DFT results

Compound	Space group	Case	Theory	Remark	Result
Zn8TeSe7	F-43m	-	r2SCAN with spin–orbit coupling	-	undoped conductivity over relaxation time (900 K) 0.00063 ×10¹⁸ per Ω m s
3R-Lu2CCl2	-	p-type transport	r2SCAN with spin–orbit coupling	The undoped crystal's own electrons and holes change the coefficient by 10 μV/K or more up to 10¹⁹ per cm³ at 900 K, and the second set's often at heavier doping and lower temperature too. Those values hang on the gap, and on giving electrons and holes the same relaxation time. r2SCAN usually makes a gap too narrow. HSE06 gives these bands a gap of 1.68 eV	Seebeck coefficient at 600 K (doping 1e+18 per cm³) 816 μV/K; Seebeck coefficient at 600 K (doping 1e+19 per cm³) 618 μV/K; Seebeck coefficient at 600 K (doping 1e+20 per cm³) 421 μV/K; Seebeck coefficient at 600 K (doping 1e+21 per cm³) 231 μV/K